Computed values

HgAsP, thin (11-20)-oriented layer, about 9 Å thick (on the ordered crystal's own axes), with N for the outermost P | r²SCAN | ionization potential (IP): 4.90 eV
Ca3Zn4 (Immm), (010) surface, 11.1 Å film | r²SCAN+rVV10 | density of electronic states g(E) within roughly 0.2 eV on either side of the Fermi level: 0.652 states/eV per atom
CaPtGa intermetallic (P-6m2), (11-20) surface plane, 8.6 Å film | GGA-PBEsol | density of electronic states g(E) within roughly 0.2 eV on either side of the Fermi level: 0.571 states/eV per atom
Ge2Sb4STe7 (Pm), sheet, 1 layer | MS1 (remark: doubtful: it includes the strain energy of another functional's geometry) | formation energy per atom: -0.07 eV atom⁻¹
(100) ScSeS surface (P-1), 11.2 Å film | r²SCAN+SOC (remark: doubtful: it includes the strain energy of another functional's geometry) | surface energy per unit area: 0.68 J/m²
Hf₅Si₃ (hafnium silicide) (P6₃/mcm), substitutional ruthenium impurity at the silicon site, 1 in 12 | r²SCAN | density of electronic states g(E) within roughly 0.4 eV on either side of the Fermi level: 0.546 states/eV per atom
(100) orthorhombic SrIrO₃ surface, 5.6 Å film | r²SCAN+SOC (remark: doubtful: it includes the strain energy of another functional's geometry) | surface energy per unit area: 1.24 J/m²
Rb2PdCl4F2 (C2/m), Ba substituting for Rb, 1 in 8 | r²SCAN (remark: doubtful: the moment doesn't fit the electron count, so bands are partly filled on this k-mesh) | total magnetization of the cell: 0.556 μB | largest local spin magnetic moment μ_spin: 0.083 μB
ZrIn₃ intermetallic (I4/mmm), (100) surface plane, 6.3 Å film | GGA-PBEsol (remark: doubtful) | density of electronic states g(E) within roughly 0.2 eV on either side of the Fermi level: 0.862 states/eV per atom
Y₃Pd₂Ga intermetallic (P4/mmm) | PBEsol+DMFT | largest local d moment surviving at long times in the paramagnet: 0.000 μB | highest instantaneous on-site magnetic moment of the d electrons: 0.746 μB | quasiparticle mass renormalization: 1.005
CoSiGe (F-43m) | HSE | density of electronic states g(E) within roughly 0.4 eV on either side of the Fermi level: 0.260 states/eV per atom
PtAg intermetallic (P4/nmm), (110) surface plane, 7.9 Å film | HSE | E_vac − EF: 4.81 eV